| formula | case | theory | remark | result |
|---|---|---|---|---|
| CH3NCN(a) → CH3N(a) + CN(a) at the Si-terminated CoSi2(111) surface | - | r2SCAN+rVV10//rev-vdW-DF2 | the same calculation in rev-vdW-DF2 missed its lab check | reaction barrier measured from the adsorbed reactant 0.96 eV |
| MoCl4 + (CH3)3CNH2 → Mo((CH3)3CNH)Cl3 + HCl (protonolysis, gas phase) | - | transition-state theory with Eckart tunneling on PBE0-D3(BJ)//ωB97X-D3(BJ) | the same calculation in ωB97M-V missed its lab check on rates | log10 rate constant (cm3 molecule-1 s-1, 100 °C, high-P limit) -18.5; log10 rate constant (cm3 molecule-1 s-1, 200 °C, high-P limit) -17.7; log10 rate constant (cm3 molecule-1 s-1, 300 °C, high-P limit) -17.1; log10 rate constant (cm3 molecule-1 s-1, 400 °C, high-P limit) -16.7 |
| Ti(cyclo[CCHCHCHCH])Cl3 adsorbed on Si-terminated TiSi(210) (axes b < c < a) | - | rev-vdW-DF2 | a bond is so stretched that an adsorbate may be little more than its pieces | net adsorbate charge (Bader partitioning of the electron density) -1.74 e; change in work function due to adsorption of one adsorbate per 0.97 nm² -0.11 eV; harmonic ν_max of the adsorbate 3140 cm⁻¹ |
| methylated a-SiO2 slab modeling SiOCH, bearing 2.8 Si-CH3 groups and 1.4 OH groups per nm² | bis(ethylcyclopentadienyl)ruthenium adsorbed on a full inhibitor layer of octylphosphonic acid (bound by OctPO3H2 + OH* → PC8H18O3* + H2O; 0.7 per nm²), 1.45 nm² supercell | transition-state theory on r2SCAN+rVV10 | not checked against measurements; one patch of a glass that a learned potential made; the slab may have a lower form; with estimated vibrations | Ea(molecular desorption, 250 °C) in the Arrhenius rate law 0.78 eV; log10 of the attempt frequency for molecular desorption in s⁻¹ at 250 °C 18.2; log10 of the first-order rate constant for molecular desorption in s⁻¹ at 150 °C 8.9; log10 of the first-order rate constant for molecular desorption in s⁻¹ at 250 °C 10.7; log10 of the first-order rate constant for molecular desorption in s⁻¹ at 350 °C 11.9 |
| CO2 on F-precovered Rh(111) (11.9 F/nm²) | surface cell area 1.01 nm² | r2SCAN+rVV10//rev-vdW-DF2 | the same calculation in rev-vdW-DF2 missed its lab check on clean surfaces; the slab's lower magnetic state isn't used | Ead (negative = bound) -0.57 eV |
| GaMe3 adsorbed on Si(111), with one Cl on each top Si atom | non-dissociative adsorption, θ = 0.87 nm⁻² | r2SCAN+rVV10 | not checked against measurements | energy of adsorption, negative when adsorption is favorable -0.38 eV |
| monoclinic hafnium oxide | H–N defect pair (H_{i}–N_{i}), charge 0, C1 symmetry, local vibrational mode: the 2nd highest of 4, a bend or wag of H across its bond to N | RPBE at r2SCAN's lattice | - | harm. freq. 1404 cm⁻¹ |
| amorphous Si3N4 with 4.3 NH2 and 4.3 NH per nm² | reaction N-H* + Hf(NMe2)4 → N-Hf(NMe2)3* + HNMe2 (Hf(NMe2)4 = tetrakis(dimethylamido)hafnium) at a full inhibitor layer of HCOOH (bound by HCOOH + NH2* → CHO2* + NH3; 4.3 per nm²), 1.16 nm² cell | optB88-vdW//r2SCAN+rVV10 | not checked against measurements; an unconfirmed saddle; its edge-sharing tetrahedra may be unusually reactive; one patch of a glass that a learned potential made; the slab has a lower form | apparent barrier (transition state vs. separated reactants) -0.57 eV; reaction barrier from the adsorbed state 0.66 eV; inhibitor-induced shift in transition-state energy (inhibited minus uninhibited surface, each at its best site) 0.37 eV |
| a-Al2O3 with an OH site density of 7.2 sites/nm² | reaction CH3S* + H* → MeSH at a full inhibitor layer of methanethiol (bound by MeSH + OH* → CH3S* + H2O; 4.5 per nm²), 1.11 nm² supercell | transition-state theory on optB88-vdW//r2SCAN+rVV10 | r2SCAN+rVV10 missed its lab check on layers' densities and losses; an unconfirmed saddle; one patch of a glass that a learned potential made; the slab has a lower form; with estimated vibrations | activation energy of the forward reaction from the local Arrhenius slope at 250 °C 0.95 eV; lg(k_forward/s⁻¹) at 250 °C 4.3; log10 of the back-reaction rate constant in s⁻¹ at 250 °C 11.5 |
| the reaction MoOCl4* + SiH3* → MoOCl3* + SiH3Cl* on Mo/Si-terminated tetragonal MoSi2(110) | - | r2SCAN+rVV10//rev-vdW-DF2 | the same calculation in rev-vdW-DF2 missed its lab check; the barrier may be too low, as DFT didn't follow the whole path | transition-state energy relative to the separately adsorbed reactants 0.28 eV |
| InGaZnO4 (amorphous, 6.9 surface OH per nm²) | C atom (bonded to 3 H and C; one of 4 alike) of intact adsorbed Si(OEt)4, adsorbed at an areal density of 0.86/nm² | r2SCAN on r2SCAN+rVV10 geometries | one small patch, and a learned potential made the glass; the surface is metastable, as it has a lower form; partly dissociated, with a bond stretched by over 18%; a bond of the surface opens | ground-state partial charge on C from Bader analysis -0.01 e; final-state partial charge on C from Bader analysis, including the charge of the core hole -1.15 e; number of electrons gained by the adsorbate on core-hole formation from Bader analysis, which overestimates the charge transfer 0.07; range (max − min) of C 1s shifts over like atoms in the initial-state approximation 0.45 eV |
| Si dangling bond bonded to two O atoms and one Si atom near the interface between SiO2 and Si(110) | 1.4 Å into the amorphous SiO2 from interface 1, total charge 0, reaction: Si-H + H2O → Si-OH + H2 | r2SCAN + harmonic transition-state theory | one path at one site in one model; the products have a lower arrangement; only H's modes are counted; no tunnelling; not checked against measurements | deuterium kinetic isotope effect (kH/kD) for the backward reaction at 125 °C 1.9; deuterium kinetic isotope effect (kH/kD) for the backward reaction at 400 °C 1.9 |